Simulation summary

HSE06 run on NPtSbSr₂ [P4/mmm, tetragonal], tin atom occupying an antimony lattice site, sublattice concentration 1/6 finished: density of states within about 0.4 eV of the Fermi energy = 0.225 states/eV per atom
MACE-MPA-0 (machine-learned potential) run on Ag₃Al₄ [R3, rhombohedral], neutral antisite aluminum on the silver sublattice, 28-atom supercell, Al-rich conditions finished: formation enthalpy = 0.17 eV
HSE06 run on AlMg₂S₈Ti₃ [R-3m, rhombohedral], neutral sulfur monovacancy (next to 1 Al, 1 Mg and 2 Ti), vs. pure elements, 28 atoms/cell (remark: doubtful: it includes the strain energy of another functional's geometry) finished: formation enthalpy = 4.61 eV
rSCAN run on AlB₄N₅ [I-4, tetragonal], neutral nitrogen monovacancy (3-fold site), vs. pure elements, 30 atoms/cell (remark: doubtful: it includes the strain energy of another functional's geometry) finished: formation enthalpy = 5.87 eV
HSE06 run on (110)-oriented Au₂BiMg surface [P4/mmm, tetragonal], 7.3 Å thick film finished: work function φ = 4.14 eV
r2SCAN-L run on Mo5RuIrAl [Pmm2], neutral Ir-on-Ru antisite, 32-atom cell finished: density of states within about 0.4 eV of the Fermi energy = 0.635 states/eV per atom
LDA run on SnGe5 [Pmm2], Sb substituting for Ge (site 4 of 7), 1 in 20 (remark: doubtful: it includes the strain energy of another functional's geometry) finished: substitution energy = 0.67 eV
PBEsol run on zinc orthovanadate (Zn₃V₂O₈) [Cmce, orthorhombic], hydrogen atom occupying an oxygen lattice site (4-fold site), sublattice concentration 1/16 finished: substitution energy = 4.64 eV
HSE06 run on CoCrP [Pnma, orthorhombic] finished: magnetization M = 1.32 μB/atom
LDA run on Cd3ZnS2Se2 [Cmm2], neutral Zn-on-Cd antisite (site 1 of 2), 32-atom cell, from the pure elements finished: formation enthalpy = -0.33 eV
HISS run on Ca₂CrNbO₆ [P2₁/c, monoclinic], neutral antisite niobium on the calcium sublattice, 40 atoms per supercell (remark: not the ground state) finished: calculated largest energy gap near the Fermi level = 2.192 eV, calculated HOMO-LUMO gap = 1.750 eV, total spin magnetic moment of the cell = 13 μB, highest spin moment of any atom = 2.596 μB
r2SCAN+D3(BJ)-ATM+SOC run on Al₅BaInSr₄ [P-6m2, hexagonal], magnesium atom occupying an aluminum lattice site (3-fold site), sublattice concentration 1/20 finished: density of states within about 0.4 eV of the Fermi energy = 0.539 states/eV per atom
SevenNet-l3i5 (machine-learned potential) run on (11-20)-oriented AgAl₄Co₂Ir surface [R-3m, rhombohedral], 10.4 Å thick film finished: γ_surf = 1.41 J m-2
HSE06 run on Hf₂O₆PbSr [Amm2, orthorhombic], niobium atom occupying a hafnium lattice site, sublattice concentration 1/6 finished: calculated largest energy gap near the Fermi level = 2.647 eV, calculated HOMO-LUMO gap = 1.735 eV, total spin magnetic moment of the cell = 1 μB, highest spin moment of any atom = 0.480 μB
HSE06 run on Hg₄MgS₂Se₂Te [C2, monoclinic] finished: calculated E_gap = 0.27 eV
PBEsol run on InBP2 [P3m1], Fe substituting for In (site 1 of 2), 1 in 8 (remark: doubtful: the cell isn't fully relaxed) finished: substitution energy = -2.24 eV
HSE06 run on Ti4CoAg [P4/mmm] finished: density of states within about 0.4 eV of the Fermi energy = 0.480 states/eV per atom, spin polarization P close to the Fermi level = 8.62 %, highest spin moment of any atom = 1.547 μB
SevenNet-l3i5 (machine-learned potential) run on Ge₂Pt₇V [I4/mmm, tetragonal], hafnium atom occupying a vanadium lattice site, sublattice concentration 1/5 finished: substitution energy = -2.32 eV
LDA run on C15 Co₂Nb [Fd-3m, cubic], silver atom occupying a cobalt lattice site, sublattice concentration 1/16 (remark: doubtful: it includes the strain energy of another functional's geometry) finished: substitution energy = 2.02 eV
HSE06 run on (010)-oriented Al₅As₄N surface [Cm, monoclinic], 7.7 Å thick film finished: E_vac − E_CBM = 3.83 eV
SOGGA run on gallium niobate (GaNbO₄) [C2/m, monoclinic], tin atom occupying a gallium lattice site, sublattice concentration 1/6 finished: total spin magnetic moment of the cell = 1 μB, highest spin moment of any atom = 0.306 μB
MACE-MPA-0 (machine-learned potential) run on (110)-oriented CdHgSeTe surface [Pmc2₁, orthorhombic], 7.7 Å thick film finished: γ_surf = 0.12 J m-2
optB88-vdW run on chalcopyrite-type CuN₂P, fluorine atom occupying a nitrogen lattice site, sublattice concentration 1/16 (remark: doubtful: it includes the strain energy of another functional's geometry) finished: substitution energy = 0.19 eV
r2SCAN run on Ag₂Al₂Cu₃ [P3m1, trigonal] finished: a = 2.791 angstrom, c-axis length = 29.67 angstrom
BEEF-vdW run on (10-10)-oriented Mg₂Ni₃P surface [P6₃/mmc, hexagonal], 12.7 Å thick film finished: work function φ = 4.20 eV
PBEsol run on BaReF6 [R-3m], (11-20) surface, 7.5 Å film finished: magnetization M = 0.38 μB/atom
BEEF-vdW run on Au₂CoCu₃Sn₆ [P3m1, trigonal], neutral tin monovacancy (site 3 of 6), 36 atoms per supercell finished: density of states within about 0.4 eV of the Fermi energy = 0.465 states/eV per atom
r2SCAN+D3(BJ) run on ordered In₀.₇₅Ga₀.₂₅Se [R3m, rhombohedral], neutral gallium monovacancy, 32 atoms per supercell (remark: doubtful) finished: total spin magnetic moment of the cell = 1 μB
r2SCAN run on pyrite-type magnesium peroxide, barium atom occupying a magnesium lattice site, sublattice concentration 1/16 finished: substitution energy = 1.85 eV
PBEsol run on CMn₆NSn₂ [C2/m, monoclinic] finished: density = 8.098 g/cm^3, mean nearest-neighbor separation = 2.069 angstrom, a = 10.42 angstrom, unit cell dimension b = 2.957 angstrom, c-axis length = 7.896 angstrom, β angle of the conventional unit cell = 90.15 degrees
rev-vdW-DF2 run on (100)-oriented CuGaNSr surface [P4/nmm, tetragonal], 15.0 Å thick film finished: density of states within about 0.2 eV of the Fermi energy = 0.328 states/eV per atom
HSE06 run on C₂Hf₂NTi [P3m1, trigonal], selenium atom occupying a carbon lattice site (next to 3 Hf and 3 Ti), sublattice concentration 1/8 finished: substitution energy = 1.78 eV